First-principles data

zinc-blende GaP in F-43m, Mo on Ga's site, net spin 1 μB at charge 0 and 0 μB at charge -1 | r2SCAN (remark: such values missed their lab check) | spectral width of the emission at T = 0 K (e⁻ capture, initial q = 0) 0.12 eV | PL band width W(0 K) for hole capture by the -1 state 0.12 eV
gadolinium-doped Hf0.5Zr0.5O2, monoclinic P21/c polymorph, 12.5% cation-site substitution, 3.12% of O sites vacant as compensation, in-plane lattice fixed to the polar phase's (001) plane at +2% biaxial strain, most stable orientation of this phase, one Hf14Zr14Gd4O62 special quasirandom structure | HSE06 on r2SCAN+rVV10 geometries (remark: not checked against measurements) | total energy relative to the ferroelectric orthorhombic (Pca2_1) film -62.2 meV per formula unit
(SH + H)/Ge(100)-(2×1) with one pair on every dimer and all pairs oriented alike along the row, band of the Ge-S stretch of SH bonded to Ge (one mode per cell) at the reacting site after the step S-H* + MoO2Cl2 → S-MoO2Cl* + HCl, A_cell = 1.3 nm² | rev-vdW-DF2 (remark: the product may have lower forms) | ⟨d⟩ of the stretching bonds 2.255 Å
pristine β-Si3N4(0001), C atom (bonded to 3 H and N; C-N 1.49 Å; one of 6 alike) of intact adsorbed Ti(NMe2)4, coverage = 0.67/nm2 | r2SCAN ΔSCF on r2SCAN+rVV10 geometries (remark: not checked against measurements; the surface is metastable, as it has a lower form; at best metastable, as a reacted form is lower) | C 1s BE shift, ref. C bonded to 3 H and N in gaseous Ti(NMe2)4, averaged over 8 such atoms 0.51 eV | initial-state part of the C 1s shift (relative to C bonded to 3 H and N in gaseous Ti(NMe2)4, a mean over 8 such atoms) 1.82 eV | final-state (screening) part of the C 1s shift (relative to C bonded to 3 H and N in gaseous Ti(NMe2)4, a mean over 8 such atoms) -1.31 eV